Computed values

Crystal & System & Theory & Remark & Energy of the transition state relative to the gas-phase reactant [eV] \\
\hline
(CH3)2NNH2* → CH3N(CH2)NH2* + H* on Mo(110), 1.1 C6H5CH3 per nm² precoverage & 1.75 nm² of surface per periodic cell & r2SCAN+rVV10//rev-vdW-DF2 & the same calculation in rev-vdW-DF2 missed its lab check on clean surfaces' barriers; any barrier to entering the layer is left out & -1.22 \\
elementary step CH3CH2I* ⟶ CH2CH2I* + H* on an Ir(111) surface precovered with hexafluoroacetylacetonate at 1.9 nm⁻² & 1.61 nm² cell, hfac: hexafluoroacetylacetonate & RPBE//rev-vdW-DF2 & any barrier to entering the layer is left out & 1.27 \\
step Ru(acac)2(CO)2* → Ru(acac)(CO)2* + acac* on an Ru(10-15) slab carrying 10.6 preadsorbed B per nm² & 1.69 nm² cell, acac: acetylacetonate & RPBE//rev-vdW-DF2 & the barrier may be too high, as the path starts above the reactants' lowest state; the surface itself rearranges; the search may have missed a lower arrangement of the layer; DFT didn't follow the whole path & 0.90 \\
bond scission step CoH(PF3)4* → Co(PF3)4* + H* on the Co/Si-terminated (100) facet of CoSi decorated with Co adatoms at 20.5 nm⁻² & 1.56 nm² of surface per periodic cell & rev-vdW-DF2 & this method missed its lab check on clean surfaces' barriers & -0.54 \\
elementary step *HCOOH → *HCOO + *H on Rh(111) in the presence of 1.9 adsorbed MeCp per nm² & 1.57 nm² of surface per periodic cell & optB88-vdW//rev-vdW-DF2 & the same calculation in rev-vdW-DF2 missed its lab check on clean surfaces' barriers; any barrier to entering the layer is left out & -0.50 \\
SiH2Cl2(ads) → SiH2Cl(ads) + Cl(ads) over EtCp-precovered (1.9 per nm²) Ni/Si-terminated NiSi(111) & 1.54 nm² of surface per periodic cell & rev-vdW-DF2 & this method missed its lab check on clean surfaces' barriers; any barrier to entering the layer is left out; only an estimate, as no saddle converged & -0.45 \\
the reaction Ru(acac)3* → Ru(acac)2* + acac* on Al-terminated RuAl(100) precovered with 2.5 CH3 per nm² & 1.61 nm² cell, acac: acetylacetonate & optB88-vdW//rev-vdW-DF2 & the same calculation in rev-vdW-DF2 missed its lab check on clean surfaces' barriers; any barrier to entering the layer is left out; DFT didn't follow the whole path & -3.95 \\
the reaction Ni(CH2CHCH2)(Cp)* → Ni(CH2CHCH2)* + (Cp)* on Al/Ni-terminated NiAl(110) precovered with 10.7 H per nm² & 0.94 nm² cell & RPBE//rev-vdW-DF2 & a lower path may have been missed; DFT didn't follow the whole path & 1.36 \\